DFT results

Crystal, Space group, System, Theory, Remark, Result
SrF₂ (111) deposited on Ag₂O₃ (110), -, -, r2SCAN+rVV10 with HSE06 band edges, -, band offset VBM(SrF₂) − VBM(Ag₂O₃) -2.04 eV; band offset CBM(SrF₂) − CBM(Ag₂O₃) 5.33 eV
cubic CdS (110) with a ZnCN₂ (110) overlayer, -, -, r2SCAN+rVV10, -, work of separation per unit area 0.689 J/m²; shortest film–substrate distance 2.34 angstrom; interface dipole potential 0.342 eV
"SiGe (110) with a ThO₂ (110) overlayer, coincidence cell 2", -, -, r2SCAN+rVV10, -, work of separation per unit area 0.725 J/m²; shortest film–substrate distance 1.80 angstrom; interface dipole potential -2.13 eV
InP (110) deposited on RbYS₂ (101̄4), -, -, r2SCAN+rVV10 with HSE06 band edges, -, band offset VBM(InP) − VBM(RbYS₂) 0.964 eV; band offset CBM(InP) − CBM(RbYS₂) -0.875 eV
Ba₀.₆Si₀.₄O₁.₄/4H-SiC, -, -, dielectric-dependent PBE0, a learned potential made the glass, calculated E_g of the dielectric 6.28 eV
AlN (101̄0) with a Ti₂AlN (0001) overlayer, -, -, r2SCAN+rVV10, this method failed a lab check: work of separation, work of separation per unit area 3.66 J/m²
Zr₆Hg₂O, Fm3̄m, (110) slab, DFT-r2SCAN, -, work function φ 3.47 eV
P6322 SrTa4O11(10-12) on F-43m BeS(110), -, -, r2SCAN+rVV10 with HSE06 band edges, -, band offset VBM(SrTa₄O₁₁) − VBM(BeS) -2.83 eV; band offset CBM(SrTa₄O₁₁) − CBM(BeS) -1.99 eV
WN (0001) on top of YScO₃ (110), -, -, r2SCAN+rVV10 with HSE06 band edges, this method failed a lab check: a barrier's change between two metals on one substrate, n-type barrier height 2.48 eV; p-type barrier height 3.82 eV
"junction between GaSb₀.₆₂₅P₀.₃₇₅ and Al₀.₇₅In₀.₂₅P, (001) orientation, at the in-plane lattice constant of In₀.₂₆₉Ga₀.₇₃₁As", -, -, HSE06 with spin–orbit coupling, -, band offset CBM(In₀.₂₅Al₀.₇₅P) − CBM(GaP₀.₃₇₅Sb₀.₆₂₅) -0.438 eV; band offset VBM(GaP₀.₃₇₅Sb₀.₆₂₅) − VBM(In₀.₂₅Al₀.₇₅P) 1.19 eV; calculated bandgap of GaSb0.625P0.375 1.08 eV; calculated bandgap of Al0.75In0.25P 1.83 eV
CaCl₂ (010) deposited on GaAs (100), -, -, r2SCAN+rVV10 with HSE06 band edges, -, band offset VBM(CaCl₂) − VBM(GaAs) -3.66 eV; band offset CBM(CaCl₂) − CBM(GaAs) 2.08 eV
Fm-3m Pt(100) on P-3m1 Sm2O2S(01-11), -, -, r2SCAN+rVV10, -, shortest film–substrate distance 2.10 angstrom; interface dipole potential 1.95 eV
Ti₂Si, I4/mcm, -, DFT-r2SCAN, -, ρ_calc 4.44 g/cm³; energy above the convex hull of competing phases -1 meV/atom; cohesion energy 5.39 eV/atom; total DOS at the Fermi energy 0.43 per eV per atom
Ti₃VC₄, R3̄m, -, DFT-r2SCAN, -, calculated band gap 0.00 eV
double-layer CuC₂S₂O₆F₆, -, -, r2SCAN+rVV10, this method failed a lab check: normal stiffness, interfacial normal stiffness 50.2 GPa/nm
Cr (110) deposited on S-ended Ti₂SC (0001), -, -, r2SCAN+rVV10, -, interface separation energy 3.04 J/m²; W_adh (upper limit 2 × metal surface energy) 3.04 J/m²; wetting angle 91.8 °; vertical distance across the interface 1.95 angstrom